First-principles data

PbCd2STe2 in No. 44, +0.5% (001) biaxial strain | PET-OMAD-S (machine-learned potential) | cell volume per atom: 34.3 Å^3/atom